Computed values

- Zr₄Al₁₁ (I4/mmm): DFT (r2SCAN) formation energy from the elements -0.47 eV per atom